Computed values

Compound & Symmetry & Method & Result \\
\hline
Cs2KNp3O12 & R-3m, No. 166 & DFT (r2SCAN) & electron effective mass in the ab plane 37 m_e \\
MgIn2(BO3)2 & P-1 & DFT (r2SCAN) & m_e* at 8° from [1−1−1] 0.61 m_e; electron effective mass at 5° from the a axis 0.72 m_e; m_e* at 12° from [01−1] 2.0 m_e \\
TlPbTmCl6 & P-31c & r2SCAN+rVV10 & electron effective mass in the ab plane 1.2 m_e; electron effective mass along [001] 3.0 m_e \\
PbPaF7 & P21/m & DFT (r2SCAN) & m_e* at 3° from [101] 22 m_e \\
Fe3Ge2O8 & P2_1/c, No. 14 & r2SCAN+U & effective electron mass at 2° to the c direction 15 m_e; electron effective mass along the b axis 18 m_e; electron eff. mass (2° off the (100) normal) 49 m_e \\
CrVO4-type indium phosphate & Cmcm, No. 63 & DFT (r2SCAN) & electron effective mass along [001] 0.36 m_e; electron mass parallel to the a-axis 0.40 m_e; electron effective mass along the b axis 0.48 m_e \\
K2NaZn2H5C4O14 & P2_1/c, No. 14 & r2SCAN+rVV10 & electron eff. mass (8° off the (100) normal) 0.63 m_e; effective electron mass at 8° to the c direction 0.72 m_e; electron effective mass along the b axis 0.74 m_e \\
YAgSnS3 & C2/m, No. 12 & DFT (r2SCAN) & electron effective mass at 5° from the a axis 0.20 m_e; electron effective mass along the b axis 0.32 m_e; m_e* at 5° from the ab-plane normal 0.54 m_e \\
MnH2I2 & C2/m & r2SCAN+U+rVV10 & electron effective mass along the b axis 0.77 m_e; electron mass parallel to the a-axis 0.86 m_e; electron effective mass along [001] 46 m_e \\
Tl2HfI2Cl4 & C2/m, No. 12 & r2SCAN+rVV10 & electron eff. mass (7° off the (100) normal) 1.1 m_e; electron effective mass along the b axis 2.9 m_e; effective electron mass at 7° to the c direction 3.7 m_e \\
SnO(SeO3) & Ima2 & DFT (r2SCAN) & electron mass parallel to the a-axis 0.45 m_e; electron effective mass along [001] 0.81 m_e; electron effective mass along the b axis 1.2 m_e \\
LaSe2 & P4bm & r2SCAN+rVV10 & electron effective mass in the ab plane 0.35 m_e; electron effective mass along [001] 0.60 m_e \\